compound, symmetry, case, method, result
rhombohedral CsGeCl3, -, under uniaxial strain of +1.5% in the [1-100] direction, GW (G₀W₀@LDA), calculated band gap 3.77 eV
BaSrTi2O6, "P4/mmm, no. 123", -, rigid-ion Morse (force field), C44 126.5 GPa; νH 0.268; longitudinal wave velocity of the polycrystalline aggregate 7.175 km/s; polycrystalline transverse sound velocity 4.038 km/s; Debye characteristic temperature from elastic data 577.1 K